## Ga3In2AsSb4(010) (space group Imm2, no. 44), 6.6 Å film
HISS results
electron affinity: 4.5 eV

## TlGaO2 (space group Ima2), (010) surface, 12.0 Å film
HISS results
electron affinity: 2.2 eV